{"formula": "cubic AlAs", "case": "-1.5% axial strain in the [111] direction", "xc": "DFT-PBE", "hole mass (harmonic mean over directions) [m_e]": 0.231, "energy relative to the unstrained cell [meV/atom]": 2.065, "uniaxial stress, positive in tension [GPa]": -1.839}
{"formula": "GeO6Sr2Zr", "sg": "C2/m, No. 12", "xc": "DFT-PBE", "remark": "doubtful", "hole mass (harmonic mean over directions) [m_e]": 1.651}
{"formula": "InN7Sc4Y2", "sg": "R3m, No. 160", "case": "ε_biax = +3% in the (11-20) plane", "xc": "DFT-PBE", "remark": "doubtful: the gap is so narrow that the bands may be inverted", "hole mass (harmonic mean over directions) [m_e]": 0.434}
{"formula": "As3Ga5InP3", "sg": "Cm, No. 8", "case": "ε_biax = -2.25% in the (001) plane", "xc": "DFT-PBEsol", "hole mass (harmonic mean over directions) [m_e]": 0.176, "energy relative to the unstrained cell [meV/atom]": 10.35, "mean in-plane stress, positive in tension [GPa]": -3.323}
{"formula": "Al4As5Ga", "sg": "Cm, No. 8", "xc": "DFT-PBEsol", "hole mass (harmonic mean over directions) [m_e]": 0.202}
{"formula": "6H-CSi", "case": "+1% strain along [11-20], no Poisson relaxation", "xc": "GLLB-SC", "hole mass (harmonic mean over directions) [m_e]": 0.647, "measured": "CSi (6H, P63mc): hole mass 1 m_e (p-type, Hall measurements)"}
{"formula": "GeN8Si4Sn", "sg": "Pm, No. 6", "case": "+2.4% strain along [100], no Poisson relaxation", "xc": "PBE+D3", "hole mass (harmonic mean over directions) [m_e]": 1.384}
{"formula": "F4HgZn", "sg": "I41/amd, No. 141", "xc": "DFT-PBE", "remark": "doubtful", "hole mass (harmonic mean over directions) [m_e]": 3.061}